Computed values

Task: estimate the r2SCAN meta-GGA result for PtTc3 in P6_3/mmc.
Answer: average Bader volume of Tc 13.3 Å3 and average Bader volume of Pt 17.5 Å3

Task: estimate the r2SCAN meta-GGA result for FrSiH3 in Pnma.
Answer: average Bader volume of Fr 45.3 Å3, average Bader volume of Si 23.6 Å3 and average Bader volume of H 13.6 Å3

Task: estimate the r²SCAN+rVV10 result for Y4AuPTe2 in P2/m.
Answer: average Bader volume of Y 16.2 Å3, average Bader volume of Au 36.4 Å3, average Bader volume of P 32.1 Å3 and average Bader volume of Te 39.9 Å3

Task: estimate the r2SCAN meta-GGA result for ZnPt4 in I4/m.
Answer: average Bader volume of Pt 16.2 Å3 and average Bader volume of Zn 9.9 Å3